Calculated properties

Q: What does rev-vdW-DF2 give for Hf(N(CH3)2)3(NH2)Cp adsorbed on Hf/N-terminated HfN(100)?
A: The longest C-C bond length within the adsorbate is 1.42 Å.